Within PET-OMat-S (machine-learned potential), Pd₂CuSn₂ intermetallic (P3̄m1, no. 164) (at the lattice parameters of Pd₂AgSn₂) is found to have a lowest zone-centre optic mode frequency (negative when imaginary) of 49.66 cm^-1. Within DFT-PBEsol, ScAu₄Sn intermetallic (P6/mmm, no. 191) (at the lattice parameters of YAu₄Sn) is found to have a N(E) within ~0.2 eV of EF of 0.452 states/eV per atom. Within PET-OMAD-S (machine-learned potential), IrSbTe (P213) is found to have an atomic volume of 22.0 Å³/atom. copper nickel phosphide (CuNiP) (F4̄3m, no. 216) was studied in DFT (LDA), where its computed energy gap equals 0.00 eV. calcium tin sulfide (Ca₆SnS₈) (Fm3̄m, no. 225) was studied in PBEsol+D3 (remark: doubtful: it includes the strain energy of another functional's geometry), where its formation energy equals -2.01 eV per atom. Within optPBE-vdW, Ir2CoAl4 (R-3m) is found to have a formation energy of -0.78 eV per atom. Within DFT-HSE06, titanium silicide (Ti₂Si) (P6̄2m, no. 189) is found to have a N(E) within ~0.2 eV of EF of 0.353 states/eV per atom. Within DFT-HSE06, CsBrCl2 (R-3m) is found to have a computed energy gap of 3.70 eV. Within DFT (LDA), Si₂SeO₃ (C2, no. 5) is found to have an electron band mass of 0.65 m_e. Within DFT-PBEsol, WSi₂C₃ (P3m1, no. 156) is found to have a formation energy of 0.12 eV per atom. Within DFT-r2SCAN, PbThRbCsS₄ (P2/m, no. 10) is found to have a mean Rb–neighbor distance (6 nearest neighbors) of 3.363 Å and a mean Cs–neighbor distance (6 nearest neighbors) of 3.534 Å. Within DFT-PBEsol, hafnium tantalum niobium carbide (HfTa₄NbC₆) (P3m1, no. 156) is found to have a N(E) within ~0.4 eV of EF of 0.300 states/eV per atom, a Voigt–Reuss–Hill shear modulus of 226.9 GPa, a Hill Young's modulus EH of 551.8 GPa, an elastic stiffness c11 of 611.9 GPa, an elastic stiffness c12 of 159.6 GPa and an elastic stiffness c13 of 199.1 GPa. Within MACE-MPA-0 (machine-learned potential), YInCO (R-3m) is found to have a bulk modulus K of 124 GPa. ZnPtSn (F-43m) was studied in DFT-PBEsol, where its lowest zone-centre optic mode frequency (negative when imaginary) equals 140.0 cm^-1, its λe-ph equals 0.471 and its electron mean free path at room temperature equals 11.14 nm. LaIrAl₆ intermetallic (P4/mmm, no. 123) was studied in PET-MAD-S 1.6 (machine-learned potential), where its elastic stiffness c44 equals 63.46 GPa, its Poisson's ratio from the Hill-averaged bulk and shear moduli equals 0.246, its polycrystalline longitudinal elastic wave velocity vl equals 5.685 km/s, its speed of sound (shear waves, polycrystal) equals 3.301 km/s and its Debye temperature from elastic constants equals 406.2 K. CaZn₂Al₂ intermetallic (P4/mmm, no. 123) was studied in MACE-MPA-0 (machine-learned potential), where its Voigt–Reuss–Hill shear modulus equals 35.24 GPa, its Hill Young's modulus EH equals 87.95 GPa, its elastic stiffness c11 equals 95.27 GPa, its elastic stiffness c12 equals 26.97 GPa, its elastic stiffness c13 equals 45.06 GPa and its elastic stiffness c33 equals 103.1 GPa.